DFT results

Q: What does r2SCAN give for La2 Mg1 O6 Ru1 (R-3)?
A: The magnetic moment per atom is 0.20 μB/atom.

Q: What does r2SCAN give for Ag3 O2 Rb1 (Cccm)?
A: The magnetic moment per atom is 0.00 μB/atom.

Q: What does r2SCAN give for In2 Li1 Rh1 (Fm-3m)?
A: The magnetic moment per atom is 0.00 μB/atom.

Task: estimate the r2SCAN result for CuFeF4 (C2/m).
Answer: magnetic moment per atom 0.00 μB/atom

Task: estimate the r2SCAN result for Ca1 Cu1 La1 O4 (I4mm).
Answer: magnetic moment per atom 0.00 μB/atom

Q: What does r2SCAN give for Cs2NaPbF6 (Fm-3m)?
A: The magnetic moment per atom is 0.00 μB/atom.

Q: What does r2SCAN give for W4CoOs (I422)?
A: The magnetic moment per atom is 0.00 μB/atom.

Q: What does r2SCAN+U+rVV10 give for Br6 Cr1 Cs2 Fe1 (Cc)?
A: The magnetic moment per atom is 0.00 μB/atom.